First-principles data

- luzonite Ga0.75Al0.25As, vanadium substitutional on Ga, chemically ordered alloy, growth conditions giving the lowest formation energy, Δμ(V) = -0.57 eV, Δμ(Ga) = -0.15 eV with respect to elemental V and Ga: r²SCAN with HSE06 band edges (remark: not checked against measurements) formation energy with Fermi level at valence band top (charge +2) 1.89 eV, formation energy with Fermi level at valence band top (charge 0) 1.20 eV, formation energy with Fermi level at valence band top (charge -1) 2.65 eV, formation energy with Fermi level at valence band top (charge -2) 4.89 eV, formation energy with Fermi level in mid gap 1.20 eV
- single Co atom adsorbed on the H-passivated Si(100)-2×1 surface with one H per dimer atom: transition-state theory on PBEsol with r²SCAN+rVV10's prefactor (remark: the same calculation in r2SCAN+rVV10 missed its lab check on barriers; it lies within the top layers, so is no ordinary adatom; the saddle lies beneath the surface) rate per path of hopping in the easiest direction (25 °C) 6.4e-09 s⁻¹, rate per path of hopping in the easiest direction (100 °C) 0.00011 s⁻¹, rate per path of hopping in the easiest direction (250 °C) 7.1 s⁻¹, rate per path of hopping in the easiest direction (400 °C) 3300 s⁻¹
- acetic acid adsorbed on clean Nb(110), non-dissociative adsorption, θ = 0.81 nm⁻²: r²SCAN+rVV10 (remark: at best metastable, as a reacted form is lower in r2SCAN+rVV10) deformation energy of the surface 0.23 eV, deformation energy of the adsorbate 3.55 eV, interaction energy of the deformed adsorbate and surface -6.32 eV, nonlocal dispersion term of the adsorption energy -0.39 eV
- otherwise H-covered diamond(111), reaction PH3(g) → PH2* + H* (dissociative adsorption) at two neighbouring top atoms (bare C and bare C), 0.88 nm² cell: r²SCAN+rVV10 (remark: this method missed its lab check on barriers; a spin crossing wasn't calculated; its electronic state is in doubt) activation barrier (from the adsorbed state) 0.03 eV, reverse barrier 3.03 eV, overall barrier (largest rise from any state to a later one) 0.03 eV
- tetragonal zirconium oxide ZrO2 (space group P4_2/nmc, no. 137), tetragonal phase, pulled along [100] with every other stress component zero: r²SCAN (remark: past the first instability in r2SCAN) volume change (at 32.5% tensile strain) 28.2 %, volume change (at 35% tensile strain) 30.3 %, volume change (at 37.5% tensile strain) 32.6 %, volume change (at 40% tensile strain) 34.7 %
- Ir(CH2CHCH2)3* dissociation into Ir(CH2CHCH2)2* and CH2CHCH2* on Ir(100): r²SCAN+rVV10//rev-vdW-DF2 (remark: this method puts whole depositions too far uphill) reaction energy (each species adsorbed separately) -4.47 eV
- reaction Ru(C2H5)Cp(CO)2* → Ru(cyclo[CCHCHCHCH])(C2H5)(CO)2* + H* on Ru(10-15) precovered with 4.1 C2H5 per nm², 1.69 nm² surface supercell: RPBE//rev-vdW-DF2 (remark: the barrier may be far too high, as the path may not begin at the reactant's lowest pose; it binds differently on the clean surface) energy of the transition state less that on the clean surface, both relative to the gas 2.90 eV
- clean Al(111), O atom (bonded to C and Si; O-C 1.44 Å, O-Si 1.61 Å; one of 2 alike) of intact adsorbed Si(OEt)4, coverage 0.91 × 10¹⁴ cm⁻²: r²SCAN ΔSCF on r²SCAN+rVV10 geometries (remark: not checked against measurements; the hole is probably overscreened in this small cell) core-level O 1s binding-energy shift (relative to O bonded to C and Si in gaseous Si(OEt)4, after adding the adsorbate-free surface's work function) 0.13 eV, final-state (screening) part of the O 1s shift (relative to O bonded to C and Si in gaseous Si(OEt)4, after adding the adsorbate-free surface's work function) -1.48 eV
- 4H-SiC (space group P63mc), Mg on Si's site next to interstitial C, 4H polytype, charge -1, spin 1/2, on the quasi-cubic site of Si, about Cs symmetry, nucleus: Si with 4 C at 1.78 to 1.87 Å, 1.78 Å from the atom with the most spin, mean of 2 alike: DD-PBE0 on HSE06 geometries net spin on the atom (in its Voronoi cell) 0.052 electrons
- α-cristobalite SiO2(101) surface with 4.9 single silanol groups/nm², reaction Ta-O-H* + SiH(NMe2)3 → Ta-O-SiH(NMe2)2* + HNMe2 (next cycle's ligand exchange; following O-H* + TaCl5 → O-TaCl4* + HCl and then O-TaCl4* + H2O → O-TaCl3(OH)* + HCl and then O-TaCl3(OH)* + H2O → O-TaCl2(OH)2* + HCl and then O-TaCl2(OH)2* + H2O → O-TaCl(OH)3* + HCl and then O-TaCl(OH)3* + H2O → O-Ta(OH)4* + HCl; the grafted Ta is bonded to one O and one OH of the surface), 1.63 nm² surface cell: rev-vdW-DF2//r²SCAN+rVV10 (remark: not checked against measurements) adsorption energy before reaction (negative if bound) -1.25 eV, reaction energy (from the separated reactants to the separated products) -0.95 eV, reaction energy (from the separated reactants to the separated products, at the best site found) -1.11 eV, reaction energy (from the separated reactants to the adsorbed products, before desorption) -1.33 eV, desorption energy of the gaseous product 0.39 eV
- amorphous form of Ga2O3, O atom (bonded to 3 Ga; 2.96 Å from the defect) at an O vacancy holding one H (charge -1; as H on metal; the missing O was bonded to 3 Ga; nearest metals Ga at 1.5 Å, Ga at 1.7 Å, Ga at 2.0 Å, Ga at 3.1 Å and Ga at 3.3 Å): HSE06 on r²SCAN geometries (remark: such values missed their lab check; a learned potential made the glass; metals trap two of the electrons) quadrupole coupling C_Q of ¹⁷O 4.08 MHz
- aqueous Si(OH)F2-CH2SiH3 + NH2O⁻ reaction (Si-C bond broken, SiC or SiCO cluster model), 3 additional explicit H₂O, etchant at 1 mol L⁻¹, associative reaction path: ωB97M-V/SMD//B3LYP-D4 (remark: this method missed its lab check) Gibbs energy barrier at 25 °C (largest rise from the reactants or any minimum reached first, even off the path) 118.4 kJ/mol, log10 of the Eyring rate per bond in s⁻¹ (25 °C, 1 mol/L of etchant) -8.0, log10 of the second-order Eyring rate constant per bond in L mol⁻¹ s⁻¹ (25 °C, dilute limit) 0.1